First-principles data

When MgAg2ZrSe4 (space group I-4) (+2.4% biaxial strain in the (001) plane) is calculated with hybrid DFT (HSE06), the strain normal to the (001) plane is -3.633 %.

We ran DFT (r2SCAN) on Zr₈C₄O (space group P4̄m2) ((001) biaxial strain, ε = +0.5%) and found that its strain normal to the (001) plane is -0.334 %.